TlFeBr4(001) (space group No. 52) (5.1 Å slab) was studied in HISS (remark: not the ground state), where its total magnetic moment per atom equals 0.83 μB per atom.
Within LDA, CsCl-type ScCo(110) (10.9 Å slab) is found to have a total magnetic moment per atom of 0.00 μB per atom.
Within HSE06, a (110)-oriented film of CrIr4 (≈8-Å-thick layer, film plane {210} in the underlying cubic frame) is found to have a total magnetic moment per atom of 0.65 μB per atom.
The (010) facet of copper germanate (CuGeO3) (space group No. 14) (6.8 Å slab) was studied in r2SCAN+D3(BJ), where its total magnetic moment per atom equals 0.20 μB per atom.
Zn2VO4 (space group No. 227) was studied in BEEF-vdW, where its total magnetic moment per atom equals 0.14 μB per atom.
Within r²SCAN, Ti6Ga2C (space group No. 225) is found to have a total magnetic moment per atom of 0.32 μB per atom.
Within PBEsol, LaNiO3(010) (space group No. 15) (10.9 Å slab) is found to have a total magnetic moment per atom of 0.02 μB per atom.
NbCo6Al5(010) (space group No. 65) (18.3 Å slab) was studied in HSE06, where its total magnetic moment per atom equals 0.37 μB per atom.
Pt4Ni5(100) (space group No. 139) (7.8 Å slab) was studied in HSEsol (remark: doubtful: the cells may be in different spin or electronic states, so their differences needn't come from the stated change), where its total magnetic moment per atom equals 0.76 μB per atom.
Within HSE06, a (110)-oriented film of Ti2CO (~8 Å thick, outermost Ti replaced by Mn) (remark: doubtful: the result may owe much to the strain of another method's geometry) is found to have a total magnetic moment per atom of 0.69 μB per atom.
MgMnAu2(110) (space group No. 123) (9.1 Å slab) was studied in mBEEF, where its total magnetic moment per atom equals 1.14 μB per atom.
The (100) surface of MnCoGa (space group I4mm) (7.4 Å film) was studied in HSE12, where its total magnetic moment per atom equals 1.89 μB per atom.
PdCrO4(100) (space group No. 65) (9.4 Å slab) was studied in r2SCAN+rVV10, where its total magnetic moment per atom equals 0.22 μB per atom.
rutile-type chromium dioxide was studied in r²SCAN, where its total magnetic moment per atom equals 0.67 μB per atom. In experiments on CrO2 (P42/mnm), the saturation moment per atom is 0.677 μB (extrapolated to 0 K).
Within PBEsol, MnPd3Ga2(110) (space group No. 123) (4.4 Å slab) is found to have a total magnetic moment per atom of 0.73 μB per atom.
Ca4FeO5(100) (space group No. 87) (14.7 Å slab) was studied in r²SCAN, where its total magnetic moment per atom equals 0.40 μB per atom.
Within HSE06, Ru6Co6Cu3Ni (space group No. 42) is found to have a total magnetic moment per atom of 1.17 μB per atom.
Within BEEF-vdW, CoAg3Cu2(11-20) (space group No. 156) (5.4 Å slab) is found to have a total magnetic moment per atom of 0.29 μB per atom.
Gd2CuO4 (space group I4/mmm) was studied in HSE06, where its total magnetic moment per atom equals 2.14 μB per atom.
Within HISS, the (110) surface of Co3PdNi2 (space group P4/mmm) (5.3 Å film) (remark: doubtful: the cells may be in different spin or electronic states, so their differences needn't come from the stated change) is found to have a total magnetic moment per atom of 1.46 μB per atom.
Within HSE06, Pt2Pd2Ni5(100) (space group No. 12) (15.6 Å slab) is found to have a total magnetic moment per atom of 0.67 μB per atom.
La2ZnIrO6(010) (space group No. 14) (11.5 Å slab) was studied in PBEsol (remark: doubtful: two programs disagree under PBEsol), where its total magnetic moment per atom equals 0.10 μB per atom.
Within r²SCAN, the (001) facet of vanadium monoxide (VO) (space group No. 129) (13.4 Å slab) (remark: doubtful) is found to have a total magnetic moment per atom of 0.53 μB per atom.
Within optPBE-vdW, Ce2AuP2O (space group No. 12) is found to have a total magnetic moment per atom of 0.27 μB per atom.